Calculated properties

r²SCAN molecular dynamics run on CH3-terminated Si(111), one impact of a neutral 50 eV Ar atom, incidence angle 0° from the normal, closest approach of the incident line 1.03 Å to H 2.3 Å up and 1.30 Å to H 2.3 Å up from the top, substrate temperature 0 K, depths taken below the uppermost host atom, with negative values above it (remark: one trajectory, not a mean) finished: potential energy change at 327.4 fs = 25.40 eV